{"formula": "orthorhombic KCN", "sg": "No. 59", "xc": "MVS", "calculated bandgap [eV]": 5.89}